Mo((CH3)3CN)2(CH3NCH2)(N(CH3)2) adsorbed on Si-terminated tetragonal MoSi2(112) | rev-vdW-DF2 | shortest interfacial Mo–Si bond, adsorbate Mo to surface Si 2.99 Å | shortest Mo-Mo bond length at the adsorbate/surface interface 3.15 Å | shortest interfacial C–Si bond, adsorbate C to surface Si 1.98 Å | shortest interfacial N–Si bond, adsorbate N to surface Si 1.85 Å | length of the longest Mo-N bond within the adsorbed species 2.28 Å | length of the longest C-N bond within the adsorbed species 1.50 Å